{"compound": "linnaeite (Co3S4)", "system": "N(i)", "method": "DFT (r2SCAN)", "binding energy for single-N insertion [eV]": -2.43, "ΔV on adding one N atom [Å^3]": 6.1, "net cell magnetic moment change ΔM for one added N atom [Bohr magnetons]": 1}
{"compound": "YZr5N4", "space_group": "C2/m", "system": "N(i)", "method": "DFT (r2SCAN)", "binding energy for single-N insertion [eV]": 4.18, "ΔV on adding one N atom [Å^3]": -1.9, "net cell magnetic moment change ΔM for one added N atom [Bohr magnetons]": 0.00}
{"compound": "ordered Ge0.5Si0.5S2", "space_group": "I-4", "system": "N(i)", "method": "DFT (r2SCAN)", "remark": "with the framework broken", "binding energy for single-N insertion [eV]": -2.09}
{"compound": "ε-Cu3Sn", "space_group": "Pmmn", "system": "N(i)", "method": "DFT (r2SCAN)", "binding energy for single-N insertion [eV]": -1.80, "ΔV on adding one N atom [Å^3]": 14.8, "net cell magnetic moment change ΔM for one added N atom [Bohr magnetons]": 0.00}
{"compound": "Ca4Ni3(CN)2C", "space_group": "C2/m", "system": "N(i)", "method": "DFT (r2SCAN)", "binding energy for single-N insertion [eV]": 0.81, "ΔV on adding one N atom [Å^3]": 14.0, "net cell magnetic moment change ΔM for one added N atom [Bohr magnetons]": 0.00}
{"compound": "Hf8N5", "space_group": "P-4m2", "system": "N(i)", "method": "DFT (r2SCAN)", "binding energy for single-N insertion [eV]": 3.47, "ΔV on adding one N atom [Å^3]": 0.5, "net cell magnetic moment change ΔM for one added N atom [Bohr magnetons]": 0.00}
{"compound": "MnCo2", "space_group": "P-3m1", "system": "N(i)", "method": "DFT (r2SCAN)", "binding energy for single-N insertion [eV]": -0.51, "ΔV on adding one N atom [Å^3]": 6.7, "net cell magnetic moment change ΔM for one added N atom [Bohr magnetons]": -0.31}
{"compound": "MoNi2Rh", "space_group": "Pmm2", "system": "interstitial N", "method": "DFT (r2SCAN)", "binding energy for single-N insertion [eV]": -0.25, "ΔV on adding one N atom [Å^3]": 7.8, "net cell magnetic moment change ΔM for one added N atom [Bohr magnetons]": 0.00}
{"compound": "Hf2Se", "space_group": "P6_3/mmc", "system": "N(i)", "method": "DFT (r2SCAN)", "binding energy for single-N insertion [eV]": 3.68, "ΔV on adding one N atom [Å^3]": 0.1, "net cell magnetic moment change ΔM for one added N atom [Bohr magnetons]": 0.00}
{"compound": "CuGe64", "space_group": "R-3m", "system": "N(i)", "method": "DFT (r2SCAN)", "remark": "with the framework broken", "binding energy for single-N insertion [eV]": -0.95}
{"compound": "Mn2FeGe3", "space_group": "Cmmm", "system": "N(i)", "method": "DFT (r2SCAN)", "binding energy for single-N insertion [eV]": -1.50, "ΔV on adding one N atom [Å^3]": 10.4, "net cell magnetic moment change ΔM for one added N atom [Bohr magnetons]": 1.26}
{"compound": "Hf3TaGa2", "space_group": "Fmm2", "system": "N(i)", "method": "DFT (r2SCAN)", "binding energy for single-N insertion [eV]": 2.34, "ΔV on adding one N atom [Å^3]": 8.5, "net cell magnetic moment change ΔM for one added N atom [Bohr magnetons]": 0.00}